formula  symmetry  theory  remark  mean first-shell distance at the Hg site [Å]
Ba2Hg2PBiO  Cm  r2SCAN  doubtful: the cells may differ in a second way, such as a distortion that only some of them made, so their differences needn't come from the stated change  2.518